Task: estimate the BLYP result for LaIrCu (space group No. 74) (remark: doubtful: it includes the strain energy of another functional's geometry).
Answer: ΔE<sub>f</sub> -0.49 eV/atom